{"compound": "short-circuited asymmetric capacitor of tetragonal PbTiO3 (001) (P4mm) on SrRuO3(001) with SrO termination, topped by Au(001)", "system": "N = 17 cation planes, TiO2 termination, cubic-perovskite SrRuO3 and fcc Au strained into registry with the film, abrupt monodomain model, P down obtained spontaneously from P up", "method": "RPBE on r²SCAN+rVV10 geometries", "remark": "the same calculation in HSE06 missed its lab check; the top electrode is strained by up to 5.7%; sensitive to the k-mesh; carriers spilled into the film in r2SCAN+rVV10, so barriers and fields reflect a pinned band edge, not the interface", "electron barrier height for polarization directed away from the interface [eV]": 0.82, "Φ_n (P pointing toward the interface) [eV]": -0.29, "hole barrier height for polarization directed away from the interface [eV]": 0.88, "p-type Schottky barrier with polarisation pointing towards the interface [eV]": 1.99}
{"compound": "O_i near the a-HfO2/a-Al2O3 interface", "system": "amorphous Al2O3 side of interface 1, depth 1.9 Å, bound to 1 Al and 2 Hf in the +2 charge state, 2 Al and 1 Hf in the -2 state", "method": "DFT-HSE06", "remark": "one site in one model; a metastable level; the defect moves or rebonds away from this site; not converged with the cell's size; its depth differs with its charge; this method missed its lab check", "trap energy E_T − E_V for the -1/-2 transition, with respect to the a-HfO2 valence band [eV]": 1.89, "(-1/-2) charge transition level below the CBM of amorphous HfO2 [eV]": 3.66, "trap energy E_T − E_V for the -1/-2 transition, with respect to the a-Al2O3 valence band [eV]": 1.97, "(-1/-2) charge transition level below the CBM of amorphous Al2O3 [eV]": 3.47}
{"compound": "a-InGaZnO (In:Ga:Zn = 1:1:2)", "system": "O atom (neighbours Ga at 1.82 Å (which has 3 O), Zn at 1.90 Å (4 O), Zn at 1.98 Å (5 O); 5.04 Å from the defect) at an O vacancy (charge +1; the missing O was bonded to 2 Ga and 1 Zn; nearest metals Ga at 1.9 Å, Zn at 2.3 Å, Ga at 2.4 Å, Zn at 3.1 Å and Ga at 3.5 Å)", "method": "LAK on r²SCAN geometries", "remark": "not checked against measurements; a learned potential made the glass; this form is never the stable one in HSE06", "oxygen-17 isotropic hyperfine coupling (HFC) [MHz]": -47.7, "principal ¹⁷O HFCC (smallest in magnitude) [MHz]": -37.6, "principal ¹⁷O HFCC (middle in magnitude) [MHz]": -38.0, "principal value of A(¹⁷O) with the largest magnitude [MHz]": -67.4}
{"compound": "OH-terminated amorphous HfO2 (6.7 OH nm⁻²)", "system": "band of the bend of OH bonded to two Hf (the highest in wavenumber of 5 such; one mode per cell) at the reacting site after the step O-H* + O-HfCl3* → (O)2HfCl2* + HCl (earlier: HfCl4 binds at O-H and loses Cl as HCl), 1.2 nm² surface cell", "method": "DFT-PBEsol", "remark": "not checked against measurements; one small patch, and a learned potential made the glass; the product may have lower forms", "surface-normal component of the infrared intensity per cell [km/mol]": 41}
{"compound": "cubic O3Y2", "system": "Ni_Y, 6-fold O-coordinated Y site, mean distance 2.28 Å, total magnetic moment 0 μB for q = +1 and 1 μB for q = 0", "method": "DFT-HSE06", "ΔQ (+1/0) [amu^½ Å]": 2.81, "largest atomic displacement between the +1 and 0 charge states [Å]": 0.37}
{"compound": "monoclinic ZrO2", "space_group": "P21/c", "system": "La on Zr's site next to a vacancy of O, charge -2, spin 1/2, on the O site with 3 Zr at a mean 2.09 Å, about C1 symmetry, nucleus: Zr with 7 O at 2.11 to 2.26 Å, 3.27 Å from the atom with the most spin", "method": "PBEsol on HSE06 geometries", "remark": "hardly checked against measurements for such a metal; much of the isotropic part may be the PAW potential's error; the isotropic part is numerically unsure by about 3 MHz; the orbital term is left out, and may be large; the isotropic part lacks core polarization", "isotropic hyperfine parameter a for zirconium-91 [MHz]": 18.2}
{"compound": "gas-phase protolysis Co(EtCp)2 + HCl → Co(EtCp)Cl + EtCpH", "system": "EtCpH: 1-ethylcyclopentadiene", "method": "transition-state theory with Eckart tunneling on ωB97M-V//ωB97X-D3(BJ)", "remark": "this method missed its lab check on rates; part of the path wasn't followed, so the barrier may be higher; needs a change of spin, so may be far slower", "log10 of the high-pressure-limit rate constant (cm³ molecule⁻¹ s⁻¹) at 100 °C on the quartet surface": -20.3, "log10 of the high-pressure-limit rate constant (cm³ molecule⁻¹ s⁻¹) at 200 °C on the quartet surface": -18.7, "log10 of the high-pressure-limit rate constant (cm³ molecule⁻¹ s⁻¹) at 300 °C on the quartet surface": -17.6, "log10 of the high-pressure-limit rate constant (cm³ molecule⁻¹ s⁻¹) at 400 °C on the quartet surface": -16.8}
{"compound": "amorphous ZrO2/amorphous Al2O3 heterostructure", "system": "Zr atom (bonded to 1 H at 1.97 Å and 6 O at 2.04 to 2.25 Å; bonded to the added H; 2.9 Å into the amorphous ZrO2 from the interface) at interstitial H (charge -1; 2.0 Å into the amorphous ZrO2 from the interface) in a stack", "method": "DFT-HSE06", "remark": "one small model of the interface", "net charge on Zr from ground-state IAO population analysis [e]": 1.52}
{"compound": "Si2Cl6 adsorbed on Ni/Si-terminated NiSi(111) precovered with 1.9 (EtCp) per nm²", "system": "1.54 nm² cell", "method": "r²SCAN+rVV10//rev-vdW-DF2", "remark": "the same calculation in rev-vdW-DF2 missed its lab check on clean surfaces; the clean surface's cell may differ in width", "change in adsorbate binding energy from the clean surface (positive = weakened, negative = strengthened) [eV]": -0.04}
{"compound": "a 6-atom Sn cluster on bare RuO2(110)", "system": "lowest heaped or upright form", "method": "DFT-PBEsol", "remark": "the slab's magnetism may be an artefact", "minimum Sn–Sn distance within the cluster [Å]": 2.89, "nearest-neighbor distance to a surface O atom [Å]": 2.06, "Q_Bader of the cluster [e]": 3.59, "net spin magnetization of the cluster by Hirshfeld partitioning [μB]": 0.0, "energy to detach the cluster from the support with its shape held frozen (positive if bound) [eV]": 10.91}
{"compound": "wurtzite GaN", "space_group": "P63mc", "system": "Pd on Ga's site, charge +1, spin 1, about C3v symmetry, nucleus: Ga with 4 N at 1.93 to 2.00 Å, 3.23 Å from the atom with the most spin, mean of 3 alike", "method": "DD-PBE0 on HSE06 geometries", "C_Q(⁶⁹Ga) [MHz]": 17.2, "local spin population from Voronoi analysis [electrons]": 0.004}
{"compound": "O vacancy with added H near the amorphous SiO2/amorphous InGaZnO4 interface", "system": "within non-crystalline InGaZnO4, 2.2 Å from interface no. 2", "method": "HISS", "remark": "one site in one model; includes a wider rearrangement of the stack; an unsure charge correction; a lower structure may be missing; the passivant doesn't stay bonded at the defect; not checked against measurements", "passivation reaction energy at the midgap Fermi level of amorphous InGaZnO4, chemical potential set by H2 molecules (negative if exothermic) [eV]": -2.61}
{"compound": "the reaction Ni(EtCp)2(g) + H2(g) + 2 SiH4(g) → NiSi2(s) + 7 C2H4(g)", "method": "ωB97M(2) with measured sublimation enthalpies and rev-vdW-DF2's formation energy of the solid", "remark": "the same calculation in ωB97M-V missed its lab check", "enthalpy change of the reaction at 298 K [eV]": 1.08}
{"compound": "Hf(NH3)Cl2* → Hf(NH3)Cl* + Cl* on Hf/N-terminated HfN(100)", "method": "RPBE//rev-vdW-DF2", "remark": "this method puts whole depositions too far uphill", "energy change of the surface reaction, each species adsorbed on its own [eV]": 0.61}
{"compound": "inward transport of oxygen atoms at the (0001)-oriented ruthenium surface", "system": "O coverage 10.5 nm⁻² (6 per cell), least strongly bound atom, lowest-energy adsorption site → lowest-energy subsurface site (depth ≤ 2.15 Å), others stay on the surface", "method": "r²SCAN+rVV10 + harmonic transition-state theory on rescaled rev-vdW-DF2 geometries and vibrations", "remark": "not checked against measurements", "log₁₀(k/s⁻¹) at 200 °C": -28.4, "log₁₀(k/s⁻¹) at 300 °C": -21.2, "log₁₀(k/s⁻¹) at 400 °C": -16.1}
{"compound": "cubic O3Sc2", "space_group": "Ia-3, #206", "system": "Zr_Sc, 6-fold O-coordinated Sc site, mean distance 2.12 Å, total magnetic moment 1 μB for q = 0 and 0 μB for q = -1", "method": "DD-r²SCAN", "remark": "one charge is never the lowest (negative U); such values missed their lab check", "emission bandwidth at 0 K for hole capture by a center of charge -1 [eV]": 0.57}
{"compound": "NH3–ScSi(010) adsorption system (scandium/silicon surface termination, Miller indices in the c < a < b setting)", "method": "optB88-vdW//rev-vdW-DF2", "remark": "the same calculation in rev-vdW-DF2 missed its lab check on binding energies", "harmonic Gibbs free energy of adsorption at 10 Pa and 200 °C [eV]": 0.00, "harmonic Gibbs free energy of adsorption at 10 Pa and 300 °C [eV]": 0.20, "harmonic Gibbs free energy of adsorption at 10 Pa and 400 °C [eV]": 0.40}
{"compound": "reaction Pt(CH3)3Cp(g) + 23/2 O2(g) → Pt(s) + 8 CO2(g) + 7 H2O(g)", "method": "rev-vdW-DF2", "remark": "this method missed its lab check, putting depositions too far uphill", "reaction energy (electronic) [eV]": -49.26, "reaction Gibbs energy at 200 °C with all gaseous species at partial pressures of 1 bar [eV]": -50.14, "reaction Gibbs energy at 300 °C with all gaseous species at partial pressures of 1 bar [eV]": -50.39, "reaction Gibbs energy at 400 °C with all gaseous species at partial pressures of 1 bar [eV]": -50.65}
{"compound": "bimolecular gas-phase exchange Co(CH2CHCH2)(CO)3 + TiCl4 → CoCl(CO)3 + Ti(CH2CHCH2)Cl3", "method": "PBE0-D3(BJ)//ωB97X-D3(BJ)", "remark": "not checked against measurements", "ΔH_TS (T = 298 K, triplet, step 2/2, rel. to separated reactants) [kJ mol⁻¹]": 50.9}
{"compound": "amorphous Al2O3/amorphous In3GaZn2O8 heterostructure", "system": "O atom (bonded to 2 Al at 1.72 to 1.73 Å and 1 In at 2.24 Å; 2.9 Å from the defect's centre; 0.6 Å into the amorphous In3GaZn2O8 from the interface) at an O vacancy (charge 0; 1.2 Å into the amorphous Al2O3 from the interface) in a stack", "method": "DFT-HSE06", "remark": "one small model of the interface", "net charge on O from ground-state IAO population analysis [e]": -0.90}
{"compound": "Si(110)–SiO2 interface", "system": "Si atom (bonded to 3 Si at 2.33 to 2.36 Å; 2.2 Å from the defect's centre; 2.9 Å into the Si from the interface) at a Si vacancy (charge -1; spin moment 1 μB; 2.9 Å into the Si from the interface) in a stack", "method": "PBEsol ΔSCF on HSE06 geometries", "remark": "atoms' shifts narrowly missed their lab check; one small model of the interface; the mean of any spin-split line; the frozen core made Si's shifts 12% too large in test molecules", "Si 2p BE shift (zero at the mean line inside defect-free Si) [eV]": -0.93}
{"compound": "the transition state of the gas-phase reaction MoH2Cp2 + cyclo[CH2SiH2CH2SiH2] → MoH(CH2SiH2CH2SiH3)Cp2", "system": "singlet path; second reactant: a molecular model of a carbosilane ring of two Si; surface modeled: a low-k organosilicate", "method": "ωB97X-D3(BJ)", "Mo-H distance (breaking bond) [Å]": 2.05, "Mayer bond order of the breaking Mo–H bond": 0.25, "Si-C distance (breaking bond) [Å]": 2.90, "Mayer bond order of the breaking Si–C bond": 0.16, "length of the developing molybdenum–carbon bond [Å]": 3.24, "Mayer bond order (MBO) of the Mo–C bond being formed": 0.22}
{"compound": "(10-10) surface of β-Si3N4 terminated by NH2 (4.5 nm⁻²) and NH (4.5 nm⁻²)", "system": "etch step (*N)3Si(OH) + H2O(g) + H2O(g) → (*N)2Si(OH)2 + *NH + H2O(g) (H2O breaking the Si-N back bond, with a second H2O as the proton's relay), cell area 1.32 nm²", "method": "rev-vdW-DF2//r²SCAN+rVV10", "remark": "r2SCAN+rVV10 missed its lab check on barriers", "E(TS) − E(adsorbed reactants) [eV]": 2.59, "transition state energy E_TS referenced to the free reactants [eV]": 1.36, "activation energy of the reverse reaction starting from the adsorbed products [eV]": 1.35}
{"compound": "interstitial H near the interface of HfO2/SiO2 on Si(110)", "system": "0.1 Å into the Si from interface 1, the upper (110) face of Si against SiO2, bonded to 1 O at charge +1, bonded to 1 Si at charge -1", "method": "DFT-HSE06", "remark": "one site in one model; a metastable level; its rebonding leaves an atom further out short of a bond; this method missed its lab check; includes rebonding", "energy level above the valence band of silicon for a vertical change of charge state from -1 to 0 [eV]": 0.56, "Franck-Condon shift in the final state of the -1 → 0 charge transition [eV]": 0.36, "ΔQ (0/-1) [amu^½ Å]": 3.1}